Simulation summary

r²SCANh predicts that monoclinic SnIn6ScNi4O16 (No. 10) has a theoretical band gap of 0.00 eV.
r²SCAN+rVV10 predicts that tetragonal AgK4Te3 (No. 140) has a shear modulus of 15 GPa and a Young's modulus of 37 GPa.
r²SCAN+rVV10 predicts that Hg2CdZnS4 (P-42m) (temperature: 300) has a lattice thermal conductivity in its best direction at 300 K by the Boltzmann equation in r2SCAN of 1.19 W/(m K), a mean lattice thermal conductivity with one isotope of each element at 300 K by the Boltzmann equation in r2SCAN of 1.05 W/(m K), a share of the heat-carrying phonons' scattering that is by four-phonon collisions in r2SCAN with dispersion forces at 300 K of 41 %, a free path beyond which half of the heat is carried at 300 K by the Boltzmann equation in r2SCAN of 6.6 nm, a lattice thermal conductivity along a at 300 K by the Boltzmann equation in r2SCAN of 1.19 W/(m K) and a lattice thermal conductivity along b at 300 K by the Boltzmann equation in r2SCAN of 1.19 W/(m K).
r2SCAN meta-GGA gives Mn3P (I4mm) a shear modulus of 40 GPa and a Young's modulus of 105 GPa.
r2SCAN meta-GGA predicts that trigonal VMg2LaN4 (No. 152) has a formation energy of -1.27 eV/atom.
r²SCAN+rVV10 gives Zn2SiO4-III a largest acousto-optic figure of merit for longitudinal sound of 1.03 10⁻¹⁵ s³/kg, a largest Brillouin figure n⁷p²/ρv of 55.6 10⁻⁹ m² s/kg, a change of the mean refractive index with pressure of 2.94 10⁻³ per GPa and a largest stress-optic coefficient of 6.20 per TPa.
r2SCAN meta-GGA gives orthorhombic ZnCdO2 (No. 33) a bulk modulus of 127 GPa.
r²SCAN with independent particles and HSE06's gap, at 589 nm predicts that monoclinic AuCs2PO4 (No. 12) (gap: HSE06, wavelength: 589, thickness: 500) has a refractive index at 589 nm, if that lies below the direct gap of 1.83 and a birefringence at 589 nm, if that lies below the direct gap of 0.306.
r2SCAN meta-GGA predicts that rhombohedral Al2NdLaO6 (No. 155) has a formation energy of -3.59 eV/atom.
r2SCAN meta-GGA predicts that tetragonal AlZn2Rh3 (No. 123) has a formation energy of -0.72 eV/atom.
r²SCAN+rVV10 gives rhombohedral Pt3NiGe4Te4 (No. 146) a shear modulus of 72 GPa and a Young's modulus of 180 GPa.
r2SCAN meta-GGA predicts that monoclinic OsFeGd2B4 (No. 11) has a largest atomic moment of 7.05 μB, a magnetisation of 1.43 T, a size of the spin polarisation at Fermi level of 21 % and a lead of parallel spins over the best other order of -62 meV per magnetic atom.
GGA-PBEsol predicts that cubic Sc3LiO3N (No. 221) has a formation energy of -2.89 eV/atom.
HSE06 hybrid DFT predicts that RbLiAlF5 (C2/c) has a theoretical least direct gap of 9.58 eV.
r2SCAN meta-GGA predicts that rhombohedral CoFe3U2 (No. 166) has a formation energy of 0.03 eV/atom.
PBEsol, with HSE06's band energies gives cubic Sc4C3 (No. 220) (carriers: electrons) an electron mobility from full matrix elements, along the best axis of 250 cm²/(V s), a weighted electron mobility, the mobility times the density-of-states mass to the power 3/2 of 270 cm²/(V s), a momentum relaxation time of electrons of 55 fs, a size of the Seebeck coefficient with 10¹⁸ electrons per cm³, by that model of 440 μV/K, an acoustic phonons' share of the electrons' resistance, to the nearest 5% of 5 % and an electrons' density-of-states mass on HSE06's bands of 1.05 mₑ.